r2SCAN+rVV10 run on Mn adatom on free-standing graphene with a 21.8° tilt grain boundary of pentagon-heptagon pairs, at the first-order saddle point of the penetration path (remark: the spin state depends on the k-mesh) finished: Hirshfeld spin population of Mn, N↑ − N↓ = 3.13 Bohr magnetons, net spin magnetization = 3.14 Bohr magnetons
a collision-limit estimate on CCSD(T)//PBE0-D3(BJ) run on the gas-phase reaction Hf(MeCp)(OH)3 → Hf(MeCp)(OH)2 + OH (remark: not checked against measurements) finished: upper bound on log10(k∞/s⁻¹) at 200 °C = -39.3, upper bound on log10(k∞/s⁻¹) at 300 °C = -29.4, upper bound on log10(k∞/s⁻¹) at 400 °C = -22.4
rev-vdW-DF2 run on pristine (110) facet of W, ordered monolayer of the carboxylic acid C19H38O2 (R-COOH → RCOO* + ½ H2, R = octadecyl) (remark: this kind of calculation missed its lab check; at one density or more, a carboxylate has bent over, and binds through its carbon too) finished: surface coverage that minimizes the energy per molecule (out of 3.54, 4.04 and 4.72) = 3.54 molecules/nm²
transition-state theory on HSE06-D3(BJ)//r2SCAN+rVV10 run on non-crystalline HfO2 with 6.7 surface OH groups per square nanometer, reaction [C6H6N]* + HfCl4 → Cl* + [C6H6N]HfCl3 at a full inhibitor layer of aniline (bound by aniline + OH* → C6H6N* + H2O; 4.2 per nm²), less one molecule per cell,, 1.19 nm² periodic slab, gas held at 10 Pa (remark: not checked against measurements; from a constrained structure, not a true saddle; one patch of a glass that a learned potential made; the products lie above the transition state; with estimated vibrations) finished: log10 of the site-normalised net rate (s⁻¹) at 150 °C, parallel reactions not considered = -0.3, log10 of the site-normalised net rate (s⁻¹) at 250 °C, parallel reactions not considered = -0.6, log10 of the site-normalised net rate (s⁻¹) at 350 °C, parallel reactions not considered = -0.7
r2SCAN+rVV10 run on polar Pca2₁ phase of HfO2 with 3.12 cat.% Te, relaxed lattice parameters and positions (zero stress), one Hf31TeO64 SQS, no configurational averaging (remark: not checked against measurements) finished: bulk modulus (Voigt–Reuss–Hill average) = 225 GPa, shear modulus (Voigt–Reuss–Hill average) = 119 GPa
r²SCAN run on single H trapped at an O vacancy in amorphous In–Zn–O with an In:Zn cation ratio of 5:1, charge state q = +1, H with one Zn neighbor at 1.73 Å, In neighbors at 2.13 and 2.28 Å and the closest O 2.69 Å away (remark: a learned potential made the glass; this method's wavenumbers just missed their lab check) finished: maximum harmonic vibrational wavenumber of H = 1218 cm^-1, Bader charge of H = -0.50 e
PBEsol on rescaled r2SCAN geometries run on Ru (P63/mmc, no. 194), freestanding (11-20) thin film (t = 0.68 nm), 5 monolayers (remark: this method missed its lab check on elements' work functions) finished: work function = 4.56 eV
ωB97M-V//ωB97X-D3(BJ) run on gaseous Co(NH2NH)(acac), acac: acetylacetonate (remark: a ground state's spin is unsure) finished: lowest-energy spin multiplicity = 4
HSE06 run on wurtzite CdS (P63mc, no. 186), As incorporated on the S sublattice (AsS) finished: distance between As and its nearest neighbor S in the +5 charge state = 2.29 Å, magnitude of the As displacement from its lattice site for defect charge +5 = 2.11 Å, distance between As and its nearest neighbor S in the +3 charge state = 2.30 Å, magnitude of the As displacement from its lattice site for defect charge +3 = 2.19 Å, distance between As and its nearest neighbor S in the +1 charge state = 2.36 Å, magnitude of the As displacement from its lattice site for defect charge +1 = 0.71 Å
r²SCAN run on amorphous mixed oxide of indium, gallium and zinc in the atomic proportions 3:1:1, O atom (bonded to 3 In and 1 Zn; 3.01 Å from the defect) at an O vacancy holding two H (charge 0; as two H on metals; the missing O was bonded to 3 In and 1 Ga; nearest metals Ga at 1.8 Å, In at 2.3 Å, In at 2.7 Å, In at 2.7 Å and In at 3.4 Å) (remark: such values missed their lab check; a learned potential made the glass; the sign means little, as η is near 1) finished: electric quadrupole coupling constant C_Q of the O-17 nucleus = -2.97 MHz, asymmetry parameter η of the electric field gradient tensor = 0.97
LDA run on Lu-doped anatase TiO2 with 2 Lu substituting for Ti and 1 oxygen vacancy per 8 formula units, most stable arrangement identified, P1 cell fully relaxed at 0 GPa, ideal anatase axis convention with a ≤ b (remark: not checked against measurements; the anatase cell is probably only metastable; the anatase cell is partly reconstructed) finished: unit-cell edge length a = 3.516 Å, b lattice parameter = 3.673 Å, unit cell parameter c = 10.395 Å, V per formula unit = 33.44 Å³, largest deviation of α, β or γ from 90° = 3.8 degrees
HSE06 on r2SCAN geometries run on Ga-Zn-O in the amorphous phase (Ga:Zn at. ratio 5:1), O atom (bonded to 2 Ga; 2.78 Å from the defect) at an O vacancy holding two H (charge +2; as one H on metal and a hydroxyl; the missing O was bonded to 3 Ga; nearest metals Ga at 1.8 Å, Ga at 1.9 Å, Ga at 2.2 Å, Ga at 3.4 Å and Ga at 3.7 Å) (remark: such values missed their lab check; a learned potential made the glass) finished: electric quadrupole coupling constant C_Q of the O-17 nucleus = -5.64 MHz
r2SCAN+rVV10//rev-vdW-DF2 run on atomic F adsorbed on Si/Ti-terminated C54-TiSi2(131) (axes a < b < c) (remark: the same calculation in rev-vdW-DF2 missed its lab check on binding energies) finished: ΔG_ads (harmonic approximation, 200 °C, 10 Pa) = -4.74 eV, ΔG_ads (harmonic approximation, 300 °C, 10 Pa) = -4.54 eV, ΔG_ads (harmonic approximation, 400 °C, 10 Pa) = -4.34 eV
r²SCAN run on P42/nmc tetragonal Hf0.5Zr0.5O2 containing 6.25% titanium on the metal sites, on a (001) polar-phase template at 0% epitaxial strain, in its own energetically favored orientation, one Hf15Zr15Ti2O64 quasirandom configuration (remark: not checked against measurements) finished: calculated band gap Eg (counting any defect levels) = 3.92 eV
r²SCAN run on InGaZnO4 with an amorphous structure, In atom (bonded to 5 O; to 6 O without the defect; 2.43 Å from the defect) at an O vacancy (charge +2; the missing O was bonded to 2 In and 2 Zn; nearest metals Zn at 2.2 Å, In at 2.4 Å, In at 2.4 Å, Ga at 3.0 Å and Zn at 3.5 Å) (remark: such values missed their lab check, which had only other elements; a learned potential made the glass; includes a lasting rearrangement of the glass) finished: ¹¹⁵In quadrupole coupling C_Q (eQV_zz/h) = 161 MHz, asymmetry parameter η of the electric field gradient tensor = 0.17
r2SCAN+rVV10 with HSE06 band edges run on 2H-WS2, Ba incorporated on the W sublattice (BaW) (remark: a charge may not be stable; a further charge may be stable) finished: most positive stable charge state = 1 e
r2SCAN+rVV10 run on polar orthorhombic (Pca21) Hf0.5Zr0.5O2 with Mg on 3.12% of the cation sites and compensating vacancies on 1.56% of the O sites, (001) film at +3% biaxial strain, one quasi-random Zr16Hf15MgO63 cell finished: CN_eff(O) = 3.2, average bond length of O = 2.146 Å
CCSD(T)//ωB97X-D3(BJ) run on VBr2⁻ + O dissociation channel of electron attachment to an isolated VOBr2 molecule (remark: not checked against measurements; some of this molecule's thresholds have a large triples correction) finished: thermodynamic threshold (T = 0 K) = 4.43 eV
r²SCAN run on bulk InAs (F-43m) in which 3.7% of the arsenic sites are occupied by tellurium (impurity density 6.6×10²⁰ cm⁻³), periodically repeated neutral impurity, at the pure host's r2SCAN+rVV10 lattice constants, SOC not included (remark: the same calculation in HSE06 missed its lab check) finished: calculated change in Eg with doping (host-like valence edge to host-like conduction edge) = 0.038 eV
optB88-vdW//rev-vdW-DF2 run on splitting of chemisorbed SiHN(CH3)2 into adsorbed SiN(CH3)2 and a hydrogen adatom on Si-terminated NbSi2(10-12) (remark: not checked against measurements) finished: reaction energy with each species adsorbed separately = -0.23 eV
r²SCAN run on (Ga2Al)≡N• dangling bond near the Si3N4/polar Al0.25Ga0.75N interfaces, 0.8 Å into the Al0.25Ga0.75N from interface 2, the N face, (000-1), of Al0.25Ga0.75N against Si3N4, total charge +1, reaction: N-H + H on an anion → bare N + H2 (remark: one path at one site in one model; an end point may not be fully relaxed; the path dips below its start; not checked against measurements) finished: energy of the initial structure minus the summed energies of a lone neutral dangling bond, a gas-phase H2 molecule and a hole at the Al0.25Ga0.75N VB maximum = -5.42 eV
r²SCAN run on amorphous In-Ga-Zn oxide (In:Ga:Zn = 2:1:2), Ga atom (with a share of the trapped electrons; neighbours O at 1.86, 1.93 and 1.96 Å; nearest metal In at 2.70 Å; 1.8 Å from the defect) at an O vacancy (charge 0; the missing O was bonded to 3 In and 1 Ga; nearest metals Ga at 1.8 Å, In at 2.0 Å, In at 2.4 Å, In at 2.5 Å and Ga at 3.5 Å) (remark: not checked against measurements; a learned potential made the glass; with the core hole its sign may differ) finished: initial-state ΔBE(Ga 1s) vs. the Ga mean in the defect-free film = 0.48 eV, initial-state Ga 1s core-level shift (CLS) from the same atom's binding energy in the pristine structure = 0.36 eV
RPBE//r2SCAN+rVV10 run on alpha-cristobalite SiO2 (101) surface, single silanol coverage 4.9 /nm², reaction O-Si(OEt)3* → O-Si(OH)(OEt)2* + CH2=CH2 (alkene elimination; following O-H* + Si(OEt)4 → O-Si(OEt)3* + EtOH; the grafted Si is bonded to one O of the surface), 1.63 nm² surface cell (remark: not checked against measurements) finished: E_rxn to fully separated products = 0.33 eV, ΔE_rxn (separated products, best site found) = 0.33 eV, reaction energy to the adsorbed products, before desorption = 0.41 eV, energy required to desorb the gaseous product = -0.08 eV
RPBE at r2SCAN's lattice run on AlN, defect pair of interstitial H and Ti incorporated on the Al sublattice (H_i–Ti_Al), Cs geometry, charge q = 0 finished: H-Ti bond distance at the defect site = 1.732 Å